Computed values

BaSrZr2O6 [I-42m]; PBEsol; lowest zone-center optical phonon frequency (negative if imaginary) -57.43 cm^-1; one-third of the trace of the high-frequency dielectric tensor 4.819; orientationally averaged refractive index in the long-wavelength limit 2.195; linear birefringence (e-ray index minus o-ray index) 0.028
VTi₂Si₂Ge [Cmmm, orthorhombic]; PET-OMat-S (machine-learned potential); lowest zone-center optical phonon frequency (negative if imaginary) -34.05 cm^-1